cubic CaNaP [F-43m]
functional: GGA-PBEsol
isotropic Poisson ratio (VRH): 0.240
longitudinal sound velocity vl (polycrystalline): 5.931 km s⁻¹
vt (polycrystal): 3.470 km s⁻¹
Debye temperature derived from elastic moduli: 390.9 K

trigonal Zn2AgAu2La [P-3m1]
functional: MACE-MPA-0 (machine-learned potential)
volume: 20.7 A^3/atom